Calculated properties

| formula | space group | method | result |
|---|---|---|---|
| TbBiO₃ | R3c | PBEsol, with HSE06's band energies | product of the electron mobility and the 3/2 power of the relative DOS effective mass 42 cm² V⁻¹ s⁻¹; c-axis electron mobility 25 cm² V⁻¹ s⁻¹ |
| cassiterite (tin(IV) oxide) | - | PBEsol, with HSE06's band energies | product of the electron mobility and the 3/2 power of the relative DOS effective mass 43 cm² V⁻¹ s⁻¹; μ_e ∥ c in a uniaxial crystal 490 cm² V⁻¹ s⁻¹ |
| anatase titanium(IV) oxide | I4₁/amd | PBEsol, with HSE06's band energies | product of the electron mobility and the 3/2 power of the relative DOS effective mass 140 cm² V⁻¹ s⁻¹; μ(m*_DOS/m_0)^(3/2) for holes 170 cm² V⁻¹ s⁻¹; μ_h ⊥ c (tetragonal, trigonal or hexagonal) 17 cm² V⁻¹ s⁻¹; μ_e ∥ c in a uniaxial crystal 39 cm² V⁻¹ s⁻¹; ambipolar charge-carrier mobility (μ_amb) 38 cm² V⁻¹ s⁻¹ |